Calculated properties

According to PBEsol ΔSCF on r2SCAN geometries, a pair made of a Hf substitutional on La and an Y substitutional on La in A-La₂O₃ (charge +1, on the O site with 4 La at 2.37 to 2.45 Å, atom: Y with 7 O at 2.24 to 2.60 Å, part of the defect) (remark: such values missed their lab check, which had only other elements) has an Y 3d BE shift referenced to the yttrium-on-lanthanum defect with charge 0 of -0.07 eV. At the PBEsol ΔSCF on r2SCAN geometries level, a pair made of a Mg substitutional on Hf and an Y substitutional on Zr in HfZrO₄ (space group Pc, No. 7) (polar orthorhombic phase, Hf and Zr in alternate (001) planes, charge -1, atom: Y with 8 O at 2.21 to 3.04 Å, part of the defect) (remark: such values missed their lab check, which had only other elements) shows an Y 3d BE shift referenced to the yttrium-on-hafnium defect with charge -1 of 0.36 eV. At the PBEsol ΔSCF on r2SCAN geometries level, a pair made of an Y substitutional on Zr and an O vacancy in zircon (ZrSiO₄) (charge -1, atom: Y with 7 O at 2.23 to 2.39 Å, part of the defect) (remark: such values missed their lab check, which had only other elements) shows an Y 3d BE shift referenced to the yttrium-on-zirconium defect with charge -1 of 0.10 eV. At the r2SCAN ΔSCF level, a pair made of an Al substitutional on Y and the H interstitial in C-type Y₂O₃ (charge +1, on the Y site with 6 O at 2.25 to 2.33 Å, atom: Y with 6 O at 2.22 to 2.46 Å, 4.0 Å from the defect) (remark: such values missed their lab check, which had only other elements) shows an Y 3d BE shift referenced to the same crystallographic site in the pristine host of 0.56 eV, an Y 3d BE shift referenced to the mean over Y sites in the pristine host of 0.53 eV, an initial-state Y 3d binding-energy shift with respect to the corresponding site in the pristine crystal of 0.57 eV and a final-state relaxation contribution to the Y 3d BE shift from the perfect-lattice value at the same site of -0.01 eV. According to PBEsol ΔSCF on r2SCAN geometries, a pair made of an Y substitutional on Hf and the Cu interstitial in monoclinic HfO₂ (charge +2, atom: Y with 7 O at 2.16 to 2.34 Å, part of the defect) (remark: such values missed their lab check, which had only other elements) has an Y 3d BE shift referenced to the yttrium-on-hafnium defect with charge -1 of 0.83 eV.